According to rVV10, Sn at the Sb position (SnSb) (site 2 of 4) in rhombohedral ordered Sb₂Se₀.₅Te₂.₅ in R3m (1 in every 16 substituted) has a substitution energy of -0.31 eV.
According to HISS, Fe at the Ga position (FeGa) in rhombohedral gallium(II) sulfide in R3̄m (1 in every 14 substituted) has a computed gap between filled and empty levels of 1.173 eV, a net spin moment of the cell of 5 μB and a largest spin moment on one atom of 3.763 μB.
According to N12, neutral S on the Mo site (SMo) in monoclinic tungsten molybdenum sulfide (WMo₂S₆) in Cm (36-site supercell, all Δμ = 0 relative to the elemental phases) (remark: doubtful: it includes the strain energy of another functional's geometry) has a formation energy of 6.37 eV.
At the r2SCAN meta-GGA level, the (101̄1) facet of rhombohedral CoNi₂Al₂ intermetallic in R3̄m (9.1 Å thick film) shows a work function of 4.32 eV.
At the DFT (PBEsol) level, Y at the Gd position (YGd) in trigonal gadolinium aluminum silicide (GdAl₂Si₂) in P3̄m1 (1 in every 6 substituted) shows a substitution energy of 0.05 eV.
According to r²SCAN+rVV10, BaCoTe2O8 in C2/m has a net magnetic moment of 0.25 μB/atom.
At the r2SCAN meta-GGA level, the (010) surface of TiV6Mo5 in Cmmm (12.9 Å film) shows a mean distance to the nearest neighbour of 2.582 Å, a distance between the film's outermost nuclei of 10.80 Å and a shortest distance between two atoms of 2.535 Å.
According to r2SCAN meta-GGA, Ag substituting for Si in ThSi2-type YSi2 in I41/amd (5% Ag) has a density of states within about 0.4 eV of the Fermi level of 0.391 states/eV per atom.
According to r²SCAN+rVV10, tetragonal IrCuIn₄ intermetallic in P4/mmm has a density of states within about 0.4 eV of the Fermi level of 0.409 states/eV per atom.
According to DFT (PBEsol), tetragonal WRu₃ intermetallic in I4/mmm has a bulk modulus of 338 GPa.
At the DFT-LDA level, the (110) surface of Mg2Pd3Zn in P4/mmm (8.4 Å film) (remark: doubtful) shows a density of states within about 0.2 eV of the Fermi level of 0.368 states/eV per atom.
According to DFT-LDA, I at the Te position (ITe) (site 1 of 2) in monoclinic Sc₄SbTe₃ in C2/m (1 in every 18 substituted) (remark: doubtful: it includes the strain energy of another functional's geometry) has a substitution energy of 0.66 eV.